- gas-phase dissociative electron attachment e⁻ + MnCp(CO)2(PF3) → Mn(CO)2(PF3) + Cp⁻: PBE0-D3(BJ)//ωB97X-D3(BJ) (remark: not checked against measurements; the double hybrid and the other functionals disagree) thermochemical onset at 0 K 2.77 eV
- gas-phase dissociative electron attachment e⁻ + CrCp(NH2) → Cr(NH2)⁻ + Cp: ωB97M-V//ωB97X-D3(BJ) (remark: not checked against measurements) thermochemical onset at 0 K 2.89 eV
- the gas-phase dissociative ionization e⁻ + TiCl3(dmae) → TiCl3 + dmae⁺ (rearranged) + 2 e⁻, dmae: 2-dimethylaminoethoxo: B2GP-PLYP-D3(BJ)//ωB97X-D3(BJ) (remark: not checked against measurements) thermochemical onset at 0 K 9.35 eV
- gas-phase CO⁺ formation via e⁻ + Ru(CO)3(OH2) → Ru(CO)2(OH2) + CO⁺ + 2e⁻: CCSD(T)//ωB97X-D3(BJ) (remark: not checked against measurements; some of this molecule's thresholds have a large triples correction) thermochemical onset at 0 K 15.47 eV
- the gas-phase dissociative electron attachment e⁻ + LaCl3(py) → LaCl2(py) + Cl⁻, py: pyridine: ωB97M-V//ωB97X-D3(BJ) (remark: not checked against measurements) thermochemical onset at 0 K 1.47 eV
- gas-phase dissociative ionization e⁻ + BH(iPr)2 → BH(iPr)⁺ (rearranged) + iPr + 2 e⁻: r2SCAN-D4//ωB97X-D3(BJ) (remark: not checked against measurements) thermochemical onset at 0 K 10.40 eV
- gas-phase dissociative electron attachment e⁻ + AsMe2(OiPr) → AsMe(OiPr)⁻ + CH3: r2SCAN-D4//ωB97X-D3(BJ) (remark: not checked against measurements) thermochemical onset at 0 K 1.78 eV
- gas-phase dissociative ionization e⁻ + SiMe3(OiPr) → SiMe2(OiPr) + CH3⁺ + 2 e⁻: CCSD(T)//ωB97X-D3(BJ) (remark: not checked against measurements) thermochemical onset at 0 K 13.79 eV
- gas-phase dissociative electron attachment e⁻ + Pd(OH)(dmap) → Pd(dmap) + OH⁻, dmap: 1-dimethylamino-2-propoxo: PBE0-D3(BJ)//ωB97X-D3(BJ) (remark: not checked against measurements) thermochemical onset at 0 K 1.28 eV
- gas-phase dissociative electron attachment e⁻ + TeMe(NEt2) → TeMe⁻ + NEt2: ωB97M-V//ωB97X-D3(BJ) (remark: not checked against measurements) thermochemical onset at 0 K 0.01 eV
- gas-phase ion-pair formation e⁻ + SnEt2Cl → SnEt2⁺ + Cl⁻ + e⁻: CCSD(T)//ωB97X-D3(BJ) (remark: not checked against measurements) thermochemical onset at 0 K 6.97 eV
- gas-phase dissociative ionization e⁻ + Te(NH2)(OtBu) → Te(OtBu)⁺ + NH2 + 2 e⁻: PBE0-D3(BJ)//ωB97X-D3(BJ) (remark: not checked against measurements) thermochemical onset at 0 K 10.23 eV
- the gas-phase dissociative ionization e⁻ + NbCl5(NHMe2) → NbCl5⁺ + HNMe2 + 2 e⁻: r2SCAN-D4//ωB97X-D3(BJ) (remark: not checked against measurements) thermochemical onset at 0 K 11.14 eV
- gas-phase dissociative ionization e⁻ + SbCl3(OMe2) → SbCl2(OMe2) + Cl⁺ + 2 e⁻: PBE0-D3(BJ)//ωB97X-D3(BJ) (remark: not checked against measurements) thermochemical onset at 0 K 16.38 eV
- gas-phase dissociative ionization e⁻ + Cu(acac)(py) → Cu(py) + acac⁺ (rearranged) + 2 e⁻, acac: acetylacetonato, py: pyridine: r2SCAN-D4//ωB97X-D3(BJ) (remark: not checked against measurements) thermochemical onset at 0 K 12.58 eV
- the gas-phase dissociative electron attachment e⁻ + AlMe2(NEt2) → AlMe(NEt2) + CH3⁻: CCSD(T)//ωB97X-D3(BJ) (remark: not checked against measurements) thermochemical onset at 0 K 3.52 eV